Computed values

tetragonal ordered Mg0.5Cd0.5SiP2 (space group I-4), oxygen substitutional on phosphorus, in the growth that favours it most by r²SCAN with HSE06 band edges -> defect formation energy at the valence band maximum (q = +1) 1.29 eV, defect formation energy at the valence band maximum (q = 0) 2.54 eV, defect formation energy at the valence band maximum (q = -1) 4.06 eV, defect formation energy at the valence band maximum (q = -2) 6.77 eV
1T-HfS2 (space group P-3m1), hafnium-site vacancy, in the growth that favours it most by r²SCAN+rVV10 with HSE06 band edges -> defect formation energy at the valence band maximum (q = -4) 7.65 eV